{"formula": "InGa3Al3N7", "sg": "Cm", "xc": "PET-OMAD-S (machine-learned potential)", "bulk modulus [GPa]": 178}
{"formula": "TaTi2Fe3As3", "sg": "Amm2", "xc": "PET-OMat-S (machine-learned potential)", "bulk modulus [GPa]": 163}